First-principles data

Cd2SSe (space group #12) by r2SCAN meta-GGA → energy relative to the I41/amd order 0.259 meV/atom